First-principles data

We ran DFT (r2SCAN) on Sr8Cu3In4N5 (space group Immm) and found that its shear modulus is 29 GPa and its Young's modulus E is 74 GPa. When ScInS3 (space group Fddd) (temperature: 300) is calculated with Boltzmann equation in PET-MAD, on a structure that the potential relaxed and DFT didn't, the average κ_L at room temperature (MLIP, BTE) is 1.24 W/m·K, the lattice thermal conductivity along the most conductive direction at room temperature from the Boltzmann transport equation with a machine-learned potential is 1.44 W/m·K, the LTC in the most thermally resistive direction at room temperature from the phonon Boltzmann equation with MLIP force constants is 0.97 W/m·K, the κ_L,max/κ_L,min at room temperature (MLIP, BTE) is 1.49, the isotopically pure mean κ_L at room temperature (MLIP, BTE) is 1.24 W/m·K and the average phonon linewidth-to-frequency ratio at room temperature from the Boltzmann transport equation with a machine-learned interatomic potential is 5.45 %. We ran r2SCAN+rVV10 on MgBe2Te3 (space group Cc) and found that its highest AO figure of merit for longitudinal acoustic waves is 5.25 10⁻¹⁵ s³/kg, its largest Brillouin scattering figure of merit n⁷p²/ρv is 216.4 10⁻⁹ m² s/kg, its mean refractive index change per unit pressure is 6.03 10⁻³ per GPa and its stress-optical constant C_max is 21 per TPa. We ran DFT (r2SCAN) on Th2Ta3Si4 (space group P21/c) and found that its resistivity ρ at 300 K is 43.7 uOhm cm. When Ag2CdSiSe3S (space group Cm) is calculated with DFT (r2SCAN), the density is 5.24 g/cc, the energy above the convex hull of competing phases is 33 meV/atom and the cohesive energy is 3.22 eV/atom. We ran r2SCANh on Li4Ca2MgSi2N6 (space group C2/m) and found that its calculated band gap E_g is 4.54 eV. We ran DFT (r2SCAN) on Mg3Al14O24 (space group Cm) and found that its ΔH_f is -3.26 eV/atom. When a cubic CuIr2S4(311) slab is calculated with r2SCAN+rVV10, the surface energy γ is 1.24 J m-2. When a Hf3CoGe3(20-1) slab (space group C2/m) (spin-restricted) is calculated with DFT (r2SCAN), the surface energy γ is 1.66 J m-2. When CaPaF6 (space group Fm-3m) is calculated with self-consistent phonons (a learned potential corrected by r2SCAN, on DFT's structure as the potential relaxed it when warm), the vibrational contribution to the free energy at room temperature by SCPH with an interatomic potential corrected to the r2SCAN level is -13.6 meV/atom and the anharmonicity score σ^A at room temperature from SCPH using an r2SCAN-corrected MLIP is 0.293. When Sr2Bi4Ti5O18 (space group P1) is calculated with Meep, on r2SCAN with the gap of HSE06, the metalens zone efficiency at 532 nm is 48 %. We ran DFT (r2SCAN) on ZnGa2GeN4 (space group Pmn21) (elements: metals) and found that its minimum site-exchange energy of two unlike atoms is 0.45 eV. When Ti8O13 (space group R-3) is calculated with DD-r2SCANH, the DD-r²SCANH direct–fundamental gap difference E_g,dir − E_g is 0.12 eV. We ran optB86b-vdW on Sb3Se4 (space group R-3m) and found that its net magnetization is 0.00 μB per atom. We ran DFT (r2SCAN) on C4N4Te (space group P212121) and found that its maximum zone-center phonon frequency without the nonanalytic correction is 2287 cm^-1, its position of the strongest Raman peak between 120 and 400 cm⁻¹ is 324 cm^-1, its Raman efficiency of the most intense line between 120 and 400 cm⁻¹ is 308.6 10⁻⁹ per cm and steradian, its peak area of the strongest Raman mode in the 120–400 cm⁻¹ region normalized to the area of the entire spectrum is 7 % and its total Raman dS/dΩ (non-LO modes, 120–400 cm⁻¹) is 604.5 10⁻⁹ per cm and steradian. We ran r2SCAN+rVV10 on GeSb3S6 (space group R3) and found that its net magnetization is 0.00 μB per atom.